Computed values

Within HSE06, interstitial Fe in 4H-SiC [P63mc] (4H polytype, charge -1, spin 1/2, about C1 symmetry, nucleus: Si with 4 C at 1.88 to 2.03 Å and 1 Fe at 2.19 Å, 2.19 Å from the atom with the most spin) (remark: the isotropic part lacks core polarization) is found to have a ²⁹Si HFC A_xx (principal value of smallest magnitude) of 3.50 MHz, a median-magnitude eigenvalue of A(²⁹Si) of 16.2 MHz and a ²⁹Si principal hyperfine coupling constant of largest magnitude of 16.5 MHz.